{"formula": "Sb_5 on clean rutile TiO2(110)", "case": "lowest in energy among the flat-lying isomers", "xc": "r2SCAN+rVV10", "remark": "depends on the slab's thickness", "minimum Sb-Sb interatomic distance in the cluster [Å]": 2.67, "distance to the nearest surface O atom [Å]": 2.02, "Q_Bader of the cluster [e]": 1.00, "Hirshfeld net spin population N↑ − N↓ of the cluster [μ_B]": 0.0, "binding energy of the cluster to the surface, relative to the free cluster in the same frozen geometry (positive if bound) [eV]": 2.52}
{"formula": "a 6-atom Sb cluster on α-cristobalite SiO2(101) with 2.4 OSiMe3 and 2.4 OH per nm²", "case": "lowest heaped or upright form", "xc": "r2SCAN+rVV10", "remark": "may include a change of the surface itself", "minimum Sb-Sb interatomic distance in the cluster [Å]": 2.84, "distance to the nearest surface H atom [Å]": 2.93, "Q_Bader of the cluster [e]": 0.09, "Hirshfeld net spin population N↑ − N↓ of the cluster [μ_B]": 0.0, "binding energy of the cluster to the surface, relative to the free cluster in the same frozen geometry (positive if bound) [eV]": 0.65}
{"formula": "3-atom Sb cluster on the β-Si3N4(10-10) surface terminated by 4.5 NH2 and 4.5 NH per nm²", "case": "energetically preferred 3D or upright adsorption geometry", "xc": "r2SCAN+rVV10", "minimum Sb-Sb interatomic distance in the cluster [Å]": 2.77, "distance to the nearest surface N atom [Å]": 2.33, "Q_Bader of the cluster [e]": -0.10, "Hirshfeld net spin population N↑ − N↓ of the cluster [μ_B]": 1.0, "binding energy of the cluster to the surface, relative to the free cluster in the same frozen geometry (positive if bound) [eV]": 1.31}